We ran DFT-r2SCAN on Bi₂Ni₄ZrHf₂Sb₂ (I4̄2m) and found that its phonon contribution to the Helmholtz free energy (T = 50 K) is 29 meV atom⁻¹, its phonon contribution to the Helmholtz free energy (T = 100 K) is 25 meV atom⁻¹, its phonon contribution to the Helmholtz free energy (T = 200 K) is 5 meV atom⁻¹, its phonon contribution to the Helmholtz free energy (T = 298 K) is -26 meV atom⁻¹, its phonon contribution to the Helmholtz free energy (T = 600 K) is -163 meV atom⁻¹ and its phonon contribution to the Helmholtz free energy (T = 1000 K) is -405 meV atom⁻¹.
We ran r2SCAN+rVV10 on Au₂BaSiTe₄ (I222) (remark: may be too low, without LO-TO splitting) and found that its ω_max is 361 cm^-1.
We ran DFT-r2SCAN on LaCoSi3 (I4mm) and found that its superconducting Tc for a Coulomb pseudopotential of 0.10 is 0.98 K and its superconducting Tc for a Coulomb pseudopotential of 0.16 is 0.12 K.
We ran DFT-r2SCAN on polydymite (Ni₃S₄) and found that its average on-site harmonic force constant for nickel is 182 N/m and its average on-site harmonic force constant for sulfur is 166 N/m.
When the strontium tin sulfide SrSnS₂ (P2₁/c) is calculated with HSE06 with spin–orbit coupling, the undoped conductivity σ divided by scattering time τ at 900 K is 8.9e-05 ×10¹⁸ per Ω m s.
We ran HSE06 with spin–orbit coupling on holes in Ag2GeTe3 (Cc) and found that its highest power factor normalised by the relaxation time at 300 K with a Seebeck coefficient of magnitude no less than 100 microvolts per K is 4.8 ×10¹⁰ W/(m K² s).
As measured, La2Hf2O7 (pyrochlore, Fd-3m) has a density of 7.84 g/cm³. We ran DFT-r2SCAN on the lanthanum hafnium oxide La₂Hf₂O₇ (P2₁) and found that its energy above hull (E_hull) is 40 meV atom⁻¹, its E_coh is 7.49 eV per atom, its calculated density is 7.91 g/cm3 and its ΔEf with SOC is -3.807 eV per atom.
When holes in NaLi2BP2O8 (P-1) is calculated with r2SCAN with spin–orbit coupling, the (S²σ/τ)_max at T = 300 K is 6.2 ×10¹⁰ W/(m K² s), the (S²σ/τ)_max at T = 600 K is 9.8 ×10¹⁰ W/(m K² s) and the (S²σ/τ)_max at T = 900 K is 10 ×10¹⁰ W/(m K² s).
When the tantalum sulfide TaS₄ (C2/c) (for T = 600 K) is calculated with r2SCAN+rVV10, the median mean free path (MFP) of heat-conducting phonons is 28 nm, the median vg (heat carriers) is 3.1 km/s and the median τph (heat carriers) is 9.0 ps.
When MnPSe₄ (C2/m) (for T = 300 K) is calculated with r2SCAN+rVV10 (remark: metallic, and in good metals electrons carry most of the heat; the lattice part leaves out scattering by electrons, so may be too high), the κL ∥ a (within one 100 nm grain) is 0.93 W m-1 K-1, the lattice thermal conductivity κL of an individual 100 nm crystallite along the b axis is 8.3 W m-1 K-1 and the intragrain lattice thermal conductivity along c for a grain size of 100 nm is 9.2 W m-1 K-1.
We ran DFT-HSE06 on beta-Mn2V2O7 (C2/m) and found that its clamped-ion dielectric permittivity ε(∞) is 4.94, its index of refraction (n) is 2.22, its birefringence Δn is 0.061, its optical reflectivity at photon energies below Eg is 0.144 and its optical polarizability is 18.9 Å³ per formula unit.
We ran HSE06 with spin–orbit coupling on In7AlP8 (F-43m) and found that its thermoelectric power of the undoped crystal at 900 K with density-of-states scattering is -930 μV K⁻¹.